Calculated properties

According to DFT (r2SCAN), InN$_{5}$Sc$_{4}$ (I4/m, No. 87) (ε$_{biax}$ = -0.75% in the (001) plane) has a hole effective mass (harmonic mean over directions) of 0.458 m_0, a strain energy per atom of 1.924 meV atom⁻¹ and an average in-plane stress (tensile positive) of -3.239 GPa.
At the DFT (PBEsol) level, Pb₂NbIrO₆ (Fm3̄m) (on the lattice of Ba2NbIrO6) (remark: doubtful) shows a hole effective mass (harmonic mean over directions) of 1.578 m_0 and a C44 of -73.39 GPa.
According to r2SCAN+rVV10, CaI$_{2}$O$_{6}$ (C2/c, No. 15) (remark: doubtful) has a hole effective mass (harmonic mean over directions) of 2.053 m_0.
According to DFT (r2SCAN), ScBiO3 (Cc) (remark: doubtful) has a hole effective mass (harmonic mean over directions) of 1.707 m_0.
At the mTASK level, C$_{3}$N$_{6}$Y$_{2}$ (C2/m, No. 12) (remark: doubtful) shows a hole effective mass (harmonic mean over directions) of 1.765 m_0.
According to HSE06+D3, YAlCl₆ (C2) (+1% biaxial strain in the (001) plane) (remark: doubtful) has a hole effective mass (harmonic mean over directions) of 2.129 m_0.
At the DFT (PBEsol) level, YbAsO4 (I41/amd) (+3% uniaxial strain along [001]) (remark: doubtful) shows a hole effective mass (harmonic mean over directions) of 2.527 m_0.
According to DFT (r2SCAN), Al$_{3}$As$_{7}$GaIn$_{3}$ (R3m, No. 160) has a hole effective mass (harmonic mean over directions) of 0.170 m_0.
According to DFT (PBEsol), NbO$_{16}$Ta$_{3}$Y$_{4}$ (C2, No. 5) has a hole effective mass (harmonic mean over directions) of 1.798 m_0.
According to r2SCAN+D3(BJ), C$_{6}$H$_{11}$AuCl$_{2}$S$_{3}$ (P2$_{1}$2$_{1}$2$_{1}$, No. 19) (-1% [001] uniaxial strain) has a hole effective mass (harmonic mean over directions) of 4.780 m_0, a strain energy per atom of 0.027 meV atom⁻¹ and a longitudinal stress in uniaxial tension (+) or compression (−) of -0.159 GPa.
At the DFT (PBEsol) level, AgBaNaSe$_{2}$ (Cmme, No. 67) (remark: doubtful) shows a hole effective mass (harmonic mean over directions) of 0.602 m_0.
According to DFT-LDA, C$_{22}$H$_{14}$N$_{2}$ (P2$_{1}$/c, No. 14) (pressure: 1 GPa) (remark: doubtful) has a hole effective mass (harmonic mean over directions) of 2.220 m_0.